## amorphous 1:1:2 indium-gallium-zinc oxide, Zn atom (bonded to 4 O; 3.99 Å from the defect) at an O vacancy (charge 0; the missing O was bonded to 1 In, 1 Ga and 2 Zn; nearest metals Zn at 1.6 Å, Zn at 1.7 Å, In at 2.1 Å, Ga at 2.9 Å and Ga at 3.7 Å)
r²SCAN results
remark: not checked against measurements; a learned potential made the glass; includes a lasting rearrangement of the glass; with the core hole its sign may differ
initial-state Zn 1s binding energy relative to the average for zinc in the defect-free film: -0.06 eV
initial-state Zn 1s core-level binding energy shift relative to the same atom in the defect-free structure: 0.19 eV

## amorphous HfAl2O5, one He atom
rev-vdW-DF2 on r²SCAN+rVV10 geometries results
remark: not checked against measurements; a learned potential made the glass
ΔE$_{sol}$ (free gas → lowest-energy site, negative if exothermic, median over 5 cells): 0.34 eV

## vacuum-separated ZrO$_{2}$ (100) slab containing 6 cation planes and constructed from the nonpolar orthorhombic structure (space group Pbcn), orientation referred to a 5.0 Å × 5.6 Å × 5.2 Å cell, in-plane strain ε$_{xx}$ = ε$_{yy}$ = +1.5%, uncovered faces
r²SCAN+rVV10 results
remark: not checked against measurements; the Pbcn crystal isn't quite a minimum
cation sublattice layer spacing L1–L2 (L1 at the surface, both faces averaged): 2.454 Å
cation sublattice layer spacing L2–L3 (L1 at the surface, both faces averaged): 2.496 Å
cation sublattice layer spacing L3–L4 (L1 at the surface, both faces averaged): 2.478 Å

## Sb-substituted R3m InGaZnO$_{4}$ (Zn-site fraction 6.25%, dopant density 7.7×10²⁰ cm⁻³), non-SOC calculation, crystal with distinct Ga and Zn layers, ordered array of charge-neutral dopants, local symmetry C$_{s}$, undoped lattice constants from r2SCAN
LAK on r²SCAN geometries results
remark: not checked against measurements; one dopant per cell can't show mixed charge states
number of delocalised electrons contributed per dopant: 1

## rutile TiO2 with 1 Hf for Ti in 8 formula units, (110) film at 0% biaxial strain, space group C2/m, the ideal rutile cell's axes a ≤ b, single domain at 0 K and fixed strain
r²SCAN+rVV10 with PBEsol's Born charges and ε∞ results
remark: this method missed its lab check; for one orientation of the dopants; undoped rutile TiO2 comes out much too soft
large-signal out-of-plane permittivity over ±1 MV/cm: 140
electric-field-induced polarisation normal to the film plane at 1 MV/cm: 12.35 μC cm⁻²
out-of-plane energy storage density at 1 MV/cm: 5.45 J/cm³

## gas-phase reaction [ZnH(OiPr)]2 → 2 ZnH(OiPr)
ωB97M(2)//PBE0-D3(BJ) results
remark: not checked against measurements
dissociation enthalpy at 298 K: 169.8 kJ/mol

## aqueous cleavage of the Si-H bond of Si(SiH3)3-H (a cluster model of silicon) by HF with H3O⁺, 3 additional explicit water molecules, 1 M preassociated etchant, direct pathway without adduct formation
ωB97M-V/C-PCM//B3LYP-D4 results
remark: this method missed its lab check
G(reactant complex) − G(separated reactants) at 25 °C: 40.4 kJ/mol
free energy change at 25 °C from the separate reactants to the transition state for Si-F bond making, Si-H bond breaking and 3 H transfers: 129.3 kJ/mol
ΔG of the product complex vs. separated reactants (25 °C): -17.9 kJ/mol

## pair of neutral Al and Br atoms in vacuum, unrestricted formalism, lowest electronic state obtained
scalar-relativistic MP2 results
remark: unlike r2SCAN's
net number of unpaired spins at a separation of 0.45 Å: 2
net number of unpaired spins at a separation of 0.5 Å: 2

## gas-phase dissociation Ru(iPrCp) → Ru + iPrCp
PBE0-D3(BJ)//ωB97X-D3(BJ) results
remark: not checked against measurements; an atom's spin-orbit lowering may be too small
energy required to break the bond at T = 0 K: 3.06 eV

## Ag_2 cluster on the clean TaC(100) surface, unreacted adsorbed state
GGA-PBEsol results
remark: the same calculation in r2SCAN+rVV10 missed its lab check
energy of the heaped or upright form less the flat-lying form: 0.57 eV

## cubic boron nitride (space group F$\bar{4}$3m, no. 216), S$_{\mathrm{N}}$
HSE results
remark: a further charge may be stable; this method missed its lab check
highest thermodynamically stable charge state: 1 e
lowest thermodynamically stable charge state: 0.00 e

## amorphous In-Zn-O with In:Zn = 1:2, In atom (neighbours O at 2.07, 2.08, 2.11, 2.16 and 2.16 Å; nearest metal Zn at 3.03 Å; 4.54 Å from the defect) at interstitial H (charge 0; as H on metal; nearest metals Zn at 1.7 Å, Zn at 1.8 Å, Zn at 2.9 Å, In at 3.1 Å and Zn at 3.2 Å)
HSE06 on r²SCAN geometries results
remark: a learned potential made the glass; this method's Ga and In couplings were 30 to 70% too small in two measured radicals; the isotropic part lacks core polarization; this form is never the stable one in HSE06
A$_{iso}$(¹¹⁵In): -46.2 MHz
A$_{min}$(¹¹⁵In) (hyperfine principal value of smallest magnitude): -43.5 MHz
principal hyperfine parameter A$_{ii}$ of ¹¹⁵In (second largest in magnitude): -46.7 MHz
strongest principal hyperfine coupling to the indium-115 nucleus: -48.5 MHz

## Ta on the Mo sublattice in 2D Janus MoSSe (2H, free-standing monolayer)
r²SCAN+rVV10 results
remark: not checked against measurements
E$_{form}$ (neutral) relative to body-centered cubic Ta and Mo: -0.35 eV

## magnesium-doped wurtzite ZnO (4.17% of cation sites), no applied stress, one SQS realization with cell contents Zn$_{46}$Mg$_{2}$O$_{48}$
LDA results
remark: not checked against measurements
unit-cell dimension a: 3.189 Å
c-axis lattice parameter: 5.150 Å

## one V atom on freestanding graphene with a single C vacancy surrounded by 3 substitutional N atoms in place of its rim atoms
RPBE on r²SCAN+rVV10 geometries results
remark: not checked against measurements; leaving the opening costs more
penetration barrier through the sheet from the landing site: 2.47 eV

## Si dangling bond back-bonded to three C atoms near the interface of SiO$_{2}$ on the polar (0001) and (000-1) faces of 4H-SiC, 0.8 Å into the 4H-SiC from interface 1, the Si face, (0001), of 4H-SiC against SiO2, total charge 0, reaction: Si• + H2O → Si-OH + H
r²SCAN results
remark: one path at one site in one model; the released atom ends up bonded, not free; not checked against measurements
forward activation energy: 1.20 eV
reverse activation energy: 2.68 eV
reaction energy: -1.48 eV

## gas-phase reaction [Sc(SMe)3]2 → 2 Sc(SMe)3
a collision-limit estimate on CCSD(T)//PBE0-D3(BJ) results
remark: not checked against measurements
log10(k∞,max/s⁻¹) at 200 °C: -8.9
log10(k∞,max/s⁻¹) at 300 °C: -3.7
log10(k∞,max/s⁻¹) at 400 °C: 0.0

## amorphous In-Ga-O with In:Ga = 1:5, O atom (bonded to 1 In and 3 Ga; 2.78 Å from the defect) at an O vacancy (charge 0; the missing O was bonded to 1 In and 2 Ga; nearest metals In at 1.5 Å, Ga at 1.8 Å, Ga at 2.5 Å, Ga at 3.4 Å and Ga at 3.7 Å)
HSE06 on r²SCAN geometries results
remark: such values missed their lab check; a learned potential made the glass; the sign means little, as η is near 1
¹⁷O quadrupolar coupling constant C_Q: 3.19 MHz

## TiO$_{2}$ (rutile phase, 8-f.u. supercell, 4 Ti replaced with Si), space group Cm, single quasi-random configuration, relaxed stress-free cell
GGA-PBEsol results
remark: not checked against measurements
lowest Γ-point optical phonon frequency (24-atom cell, no LO-TO splitting): 96 cm^-1
highest Γ-point optical phonon frequency (24-atom cell, without LO-TO splitting): 867 cm^-1

## gas-phase reaction Si(CH3)3(N(CH3)2) + cyclo[NHSiH2NHSiH2] → Si(CH3)3(NHSiH2NHSiH2N(CH3)2), second reactant: a molecular model of a silazane ring of two Si; surface modeled: silicon nitride
r²SCAN-D4//ωB97X-D3(BJ) results
remark: not checked against measurements; a structure keeps a stray imaginary mode
enthalpy change from reactants to products at 298 K: -116.7 kJ/mol

## gaseous Ru(CO)(PF3), name: carbonyl(trifluorophosphine)ruthenium
PBE0-D3(BJ)//ωB97X-D3(BJ) results
remark: a ground state's spin is unsure
relative electronic energy of the triplet (singlet = 0): 0.11 eV

## zinc-blende-type GaN alloyed with Sb at a cation fraction of 8.33%, no applied stress, one SQS realization with cell contents Ga$_{44}$Sb$_{4}$N$_{48}$
r²SCAN+rVV10 results
volume per cation: 23.44 Å^3

## the aqueous equilibrium [SiF4(OH)(H2O)]⁻ ⇌ [SiF4(OH)2]²⁻ + H⁺
r²SCAN-D4/SMD//B3LYP-D4 with 12 explicit outer waters results
remark: the same calculation in ωB97M-V/SMD missed its lab check; the method's mean absolute error on like measurements is 2.6 log units
acid dissociation constant (pKa) at 25 °C: 8.2

## an isolated pair of neutral Co and Te atoms, lowest electronic state found, positive if the Te end is positive
scalar-relativistic r²SCAN results
dipole moment at R = 0.3 Å: -0.06 D
dipole moment at R = 0.35 Å: 1.28 D
dipole moment at R = 0.4 Å: 0.70 D
dipole moment at R = 0.45 Å: -0.96 D
dipole moment at R = 0.5 Å: -0.65 D
dipole moment at R = 0.6 Å: -1.07 D

## alpha-quartz SiO2 (space group P3221), F on O's site next to a vacancy of Si, charge -1, atom: F with 1 Si at 1.58 Å, part of the defect
PBEsol ΔSCF on r²SCAN geometries results
remark: such values missed their lab check, which had only other elements
F 1s core-level binding energy shift relative to substitutional F on the O site in charge state +1: -4.44 eV

## an isolated pair of neutral Ca and Bi atoms, lowest electronic state found
scalar-relativistic r²SCAN results
highest occupied orbital eigenvalue ε$_{H}$ at 2.2 Å: -3.85 eV
highest occupied orbital eigenvalue ε$_{H}$ at 2.4 Å: -3.94 eV
highest occupied orbital eigenvalue ε$_{H}$ at 2.6 Å: -3.69 eV

## the reaction CHCCHC* + O* → CCHCC* + OH* on Co(0001)
optB88-vdW//rev-vdW-DF2 results
remark: not checked against measurements
reaction energy E$_{rxn}$, non-interacting separate adsorbates: 0.67 eV

## zinc-blende indium(III) phosphide (space group F$\bar{4}$3m, no. 216), V$_{\mathrm{In}}$, charge 0, spin 1/2, about Cs symmetry, nucleus: In with 3 P at 2.59 to 2.60 Å, with the most spin
DD-PBE0 on HSE06 geometries results
remark: a lower, rearranged state exists; the state is in doubt; the isotropic part lacks core polarization
¹¹⁵In isotropic hyperfine constant: 3546 MHz
b(¹¹⁵In) (A∥ = a + 2b): 81.9 MHz

## bare Si(001)-2×1, band of the As-H stretch of AsH2 bonded to Si (2 modes per cell) at the reacting site after the step AsH3(g) → AsH2* + H* (at the two atoms of one dimer (bare Si and bare Si)), simulation cell of 2.4 nm²
GGA-PBEsol results
remark: the product may have lower forms
intensity-weighted ⟨ν̃_harm⟩: 2057 cm^-1

## AlN (space group P63mc), Zr on Al's site at the inversion domain boundary of the type IDB* on (10-10), charge +1
PBEsol on r²SCAN geometries results
remark: not checked against measurements
E$_{seg}$ at the site nearest the fault plane, negative for binding: -0.029 eV
E$_{seg}$ at the most stable site near the fault, negative for binding: -0.033 eV

## lone Au atom on a substrate-free pristine GaS single layer
HSE06+rVV10 on r²SCAN+rVV10 geometries results
remark: the same calculation in r2SCAN+rVV10 missed its lab check
E$_{b}$ at the lowest-energy site, relative to the free atom (positive = bound): 1.26 eV
E$_{TS}$ − E$_{free}$ atom for penetration through the sheet: 0.33 eV

## NH$_{2}$/H-terminated GaN(10$\bar{1}$0) (one NH$_{2}$ per surface Ga, one H per surface N), etch step *Ga + *NH2 + HF(g) → *Ga-F + NH3(g) (HF turning NH2 into NH3), in-plane cell area of 0.99 nm²
HSE06-D3(BJ)//r²SCAN+rVV10 results
remark: not checked against measurements
reactant adsorption energy (negative if bound): -0.58 eV
energy of the separated products relative to the separated reactants: -0.84 eV
energy change on forming the adsorbed products from the separated reactants: -1.26 eV
energy required to desorb the volatile reaction product: 0.42 eV